First-principles data

According to r2SCAN+rVV10, rhombohedral rhodium selenide Rh₃Se₈ (R3̄) has a density of states within about 0.4 eV of the Fermi level of 0.322 states/eV per atom.
At the DFT-PBEsol level, a (1 1 0)-oriented surface of tetragonal Y-Sc-Cu compound Y₄ScCu₅ (P4/mmm) (9.6 Å thick) shows a work function of 3.28 eV.
At the hybrid DFT (HSE06) level, a neutral H interstitial in BaAu2O2 (I41/amd) (30-atom cell) shows a calculated widest gap near the Fermi level of 0.807 eV, a calculated gap between filled and empty levels of 0.615 eV, a net spin moment of the cell of 1 μB and a largest spin moment on one atom of 0.154 μB.
According to optPBE-vdW, a (0 1 0)-oriented surface of monoclinic Ti-Mo compound Ti₄Mo₃ (Cm) (6.3 Å thick) has a density of states within about 0.2 eV of the Fermi level of 1.529 states/eV per atom.
According to MS-PBEl, neutral Y_Mo in orthorhombic yttrium molybdenum carbide Y₃MoC₃ (Cmcm) (cell size N_atoms = 28) has a density of states within about 0.4 eV of the Fermi level of 0.356 states/eV per atom.
At the HSEsol level, a (1 0 0)-oriented surface of orthorhombic barium cobaltite (Cmcm) (11.4 Å thick) shows a largest spin moment on one atom of 2.159 μB.
According to DFT-PBEsol, Ru5CoAl6 (Cmmm) has a volume of 12.9 Å³ per atom.
According to DFT (r2SCAN), Y2Co2Ga (P4/mbm) (remark: doubtful: it relaxed to a cell whose proportions differ from the given one's by over 8%) has an elastic constant C13 of 72.00 GPa, an elastic constant C33 of 100.2 GPa, an elastic constant C44 of 54.55 GPa, a highest zone-centre vibration of the computed cell of 241.5 cm⁻¹, a largest spin moment on one atom of 1.463 μB and a Poisson's ratio (Hill average) of 0.324.
At the DFT-PBEsol level, a (1 0 0)-oriented surface of tetragonal LiNa₂PSe₄ (I4̄) (7.1 Å thick) shows an ionization potential of 5.79 eV.
At the DFT-PBEsol level, tetragonal Y-Zn-Ga compound YZn₂Ga₂ (I4/mmm) shows a formation energy of -0.45 eV per atom.
According to rVV10, neutral Hf_Te (next to 3 Hf) in trigonal hafnium platinum telluride HfPtTe₄ (P3̄m1) (cell size N_atoms = 24) has a density of states within about 0.4 eV of the Fermi level of 0.506 states/eV per atom.
At the DFT (r2SCAN) level, a (1 1 0)-oriented surface of cubic cesium potassium rhodium chloride Cs₂KRhCl₆ (Fm3̄m) (11.2 Å thick) shows a surface energy of 0.24 J/m².